DFT results

[rev-vdW-DF2//r2SCAN+rVV10] clean (0001) facet of Ru, tricarbonyl(1,3-cyclohexadiene)ruthenium adsorbed on a full inhibitor layer of (dimethylamino)trimethylsilane (bound by SiMe3(NMe2) → SiC5H14N* + ½ H2; 1.9 per nm²), 1.57 nm² periodic slab model (remark: not checked against measurements; it binds more strongly between the inhibitors): molecular adsorption energy (negative if bound) = -0.37 eV
[LDA on r2SCAN+rVV10 geometries] a free-standing (101) film of 5 cation layers cut from tetragonal (P42/nmc) ZrO2, indexed on a 3.6 × 3.6 × 5.2 Å cell, with 3 NH3 taken up on each face per 45 Å² cell (remark: not checked against measurements): energy of the crystal that it was cut from relative to the bulk monoclinic (P21/c) phase = 54.7 meV per cation